Computed values

A substitutional oxygen impurity at the nitrogen site next to a boron monovacancy in h-BN (at the experimental lattice parameters, charge state -2) was studied in DFT-r2SCAN (remark: such values missed their lab check, which had only other elements), where its B 1s ΔBE (initial state, defective minus perfect crystal, 2-atom average at 1.9 Å from the defect center) equals -0.76 eV, its B 1s XPS binding energy shift from the pristine host (initial-state approximation, one atom 2.6 Å away from the defect center) equals -1.44 eV, its B 1s XPS binding energy shift from the pristine host (initial-state approximation, one atom 2.7 Å away from the defect center) equals -1.41 eV, its B 1s ΔBE (initial state, defective minus perfect crystal, 3-atom average at 3.2 Å from the defect center) equals -1.46 eV and its B 1s XPS binding energy shift from the pristine host (initial-state approximation, one atom 3.6 Å away from the defect center) equals -1.07 eV.